First-principles data

With r²SCAN, we obtain for an O vacancy with added NH near the interface of Al2O3 on cation-terminated In0.5Ga0.5As(001) (0.1 Å into In₀.₅Ga₀.₅As from interface 1 (cation-terminated top (001) face of In₀.₅Ga₀.₅As, in contact with Al₂O₃)) (remark: one site in one model; includes a wider rearrangement of the stack; not checked against measurements) a passivation ΔE referenced to molecular N₂ and H₂, midgap Fermi level of In₀.₅Ga₀.₅As, negative if exothermic of -0.80 eV and a passivation reaction energy (negative if exothermic) from NH3, releasing H2 (Fermi level at mid-gap of In0.5Ga0.5As) of 0.19 eV.